Compound  Symmetry  Case  Theory  Remark  Result
zinc-blende InP  F-43m  Gd on In's site, neutral, 1e20 defects/cm³  PBEsol (partly with r2SCAN force constants) + T-matrix and Boltzmann transport  the same calculation in r2SCAN missed its lab check  mean phonon-defect scattering rate (0.5 THz) 0.21 ns⁻¹; mean phonon-defect scattering rate (1 THz) 8.2 ns⁻¹; mean phonon-defect scattering rate (1.5 THz) 110 ns⁻¹; mean phonon-defect scattering rate (2 THz) 42 ns⁻¹; mean phonon-defect scattering rate (3 THz) 2.4 ns⁻¹
C  Fd$\bar{3}$m  substitutional Gd, charge -1, defect conc. 1E20 cm-3, w/o free-carrier scattering  HSE06 (partly with r2SCAN force constants) + T-matrix and Boltzmann transport  the same calculation in r2SCAN missed its lab check on dopants that give free carriers; from a small supercell, whose images affect the defect strongly  mean phonon-defect scattering rate (4 THz) 66 ns⁻¹; mean phonon-defect scattering rate (6 THz) 25 ns⁻¹; mean phonon-defect scattering rate (8 THz) 34 ns⁻¹; mean phonon-defect scattering rate (12 THz) 87 ns⁻¹; mean phonon-defect scattering rate (16 THz) 170 ns⁻¹; mean phonon-defect scattering rate (24 THz) 140 ns⁻¹
4H-SiC  -  Ni interstitial, 4H structure with 1e20 cm⁻³ charge-neutral defects  HSE06 (partly with r2SCAN force constants) + T-matrix and Boltzmann transport  the same calculation in r2SCAN missed its lab check; from a small supercell, whose images affect the defect strongly  mean phonon-defect scattering rate (2 THz) 0.53 ns⁻¹; mean phonon-defect scattering rate (3 THz) 4.8 ns⁻¹; mean phonon-defect scattering rate (4 THz) 54 ns⁻¹; mean phonon-defect scattering rate (6 THz) 130 ns⁻¹; mean phonon-defect scattering rate (8 THz) 52 ns⁻¹; mean phonon-defect scattering rate (12 THz) 49 ns⁻¹
ZnInGaO4  R3m  Si on Ga's site, ordered model, charge +1, no free-carrier scattering, 1e20 defects/cm³  r2SCAN + T-matrix and Boltzmann transport  this method missed its lab check on dopants that give free carriers; the defect's scattering is probably a little low; the real, disordered material conducts heat much less well  mean phonon-defect scattering rate (0.5 THz) 0.0049 ns⁻¹; mean phonon-defect scattering rate (1 THz) 0.072 ns⁻¹; mean phonon-defect scattering rate (1.5 THz) 0.37 ns⁻¹; mean phonon-defect scattering rate (2 THz) 1.4 ns⁻¹; mean phonon-defect scattering rate (3 THz) 27 ns⁻¹; mean phonon-defect scattering rate (4 THz) 12 ns⁻¹
zinc-blende GeSi  -  O interstitial, ordered cell, neutral defect density 1e20 cm⁻³  HSE06 (partly with r2SCAN force constants) + T-matrix and Boltzmann transport  the same calculation in r2SCAN missed its lab check; from a small supercell, whose images affect the defect strongly; the real, disordered material conducts heat much less well; rough, as an atom is too loosely held to be harmonic  mean phonon-defect scattering rate (0.5 THz) 0.0036 ns⁻¹; mean phonon-defect scattering rate (1 THz) 16 ns⁻¹; mean phonon-defect scattering rate (1.5 THz) 0.88 ns⁻¹; mean phonon-defect scattering rate (2 THz) 13 ns⁻¹; mean phonon-defect scattering rate (3 THz) 47 ns⁻¹; mean phonon-defect scattering rate (4 THz) 41 ns⁻¹
AlAs  -  Sb at the Al position, charge +2, defect conc. 1E20 cm-3, w/o free-carrier scattering  r2SCAN + T-matrix and Boltzmann transport  this method missed its lab check on dopants that give free carriers; the defect's scattering is probably a little low  mean phonon-defect scattering rate (0.5 THz) 0.031 ns⁻¹; mean phonon-defect scattering rate (1 THz) 0.72 ns⁻¹; mean phonon-defect scattering rate (1.5 THz) 6.7 ns⁻¹; mean phonon-defect scattering rate (2 THz) 59 ns⁻¹; mean phonon-defect scattering rate (3 THz) 78 ns⁻¹; mean phonon-defect scattering rate (4 THz) 46 ns⁻¹
AlN  -  Ta interstitial, charge +5, defect conc. 1E20 cm-3, w/o free-carrier scattering  r2SCAN + T-matrix and Boltzmann transport  this method missed its lab check on dopants that give free carriers; the defect's scattering is probably a little low  mean phonon-defect scattering rate (2 THz) 16 ns⁻¹; mean phonon-defect scattering rate (3 THz) 290 ns⁻¹; mean phonon-defect scattering rate (4 THz) 180 ns⁻¹; mean phonon-defect scattering rate (6 THz) 210 ns⁻¹; mean phonon-defect scattering rate (8 THz) 280 ns⁻¹; mean phonon-defect scattering rate (12 THz) 420 ns⁻¹
zinc-blende BP  F$\bar{4}$3m  Sb at the P position, neutral defects at 1e20 cm⁻³  PBEsol (partly with r2SCAN force constants) + T-matrix and Boltzmann transport  the same calculation in r2SCAN missed its lab check  mean phonon-defect scattering rate (1.5 THz) 0.41 ns⁻¹; mean phonon-defect scattering rate (2 THz) 1.6 ns⁻¹; mean phonon-defect scattering rate (3 THz) 18 ns⁻¹; mean phonon-defect scattering rate (4 THz) 330 ns⁻¹; mean phonon-defect scattering rate (6 THz) 84 ns⁻¹; mean phonon-defect scattering rate (8 THz) 76 ns⁻¹